{"compound": "aqueous HF2⁻-induced Si–Si bond cleavage in SiF3–SiH2CH3, a cluster model for Si:C", "system": "3 further explicit waters, etchant at 1 mol/L, associative path", "method": "r²SCAN-D4/SMD//B3LYP-D4", "remark": "this method missed its lab check", "ΔG‡ at 25 °C (maximum rise in G from the reactants or any prior minimum) [kJ mol⁻¹]": 73.8, "common logarithm of the transition-state theory (TST) rate per bond per second in 1 molar etchant at 25 °C": -0.1}
{"compound": "a single Fe adatom at an A step (with a square microfacet) of Cu(111)", "method": "r²SCAN+rVV10", "remark": "this method missed its lab check on barriers", "migration barrier on the upper terrace, by hopping [eV]": 0.070, "barrier to adatom hopping along the ascending step edge, on the lower terrace side [eV]": 0.277, "activation energy for hopping down over the step edge, starting at the upper edge [eV]": 0.736, "additional step-edge barrier for hopping down, taken as descent saddle energy minus terrace saddle energy [eV]": 0.690, "activation energy for step descent via the exchange mechanism, starting at the upper edge [eV]": 0.367, "additional step-edge barrier for exchange descent, taken as descent saddle energy minus terrace saddle energy [eV]": 0.322}
{"compound": "CuAu-I ordered InGaAs2", "space_group": "P-4m2", "system": "Cu on Ga's site, net spin 1 μB at charge -1 and 0 μB at charge -2", "method": "DD-r²SCAN + one-dimensional multiphonon theory with HSE06 coupling", "remark": "other routes probably dominate; such values missed their lab check badly, and real capture can be far faster", "electron-capture cross section of the -1 charge state at 300 K, direct multiphonon process [cm²]": 1.1e-19}
{"compound": "Cr at the symmetric Σ17 [001] tilt grain boundary with (530) boundary plane in bcc Mo", "system": "one solute atom per 0.87 nm²", "method": "r2SCAN meta-GGA", "remark": "only its sign was checked against measurements", "solute-induced change in the work of separation per solute atom in the Rice-Wang model, solute staying where cleavage leaves it (negative = embrittling) [eV]": -0.05, "change in work of separation per unit area (solute left in its as-cleaved position) [J m⁻²]": -0.01}